Calculated properties

LaMoO3 [R-3]; r²SCAN+U; theoretical minimum direct band gap: 3.25 eV
monoclinic Cs₃AlO₃ [P2₁/c, #14]; HSE06; theoretical minimum direct band gap: 3.76 eV
triclinic BaLaThCu₃Sb₄ [P1, #1]; HSE06; theoretical minimum direct band gap: 0.58 eV
K2SnSi3O9·H2O [P21/c]; HSE06; theoretical minimum direct band gap: 6.06 eV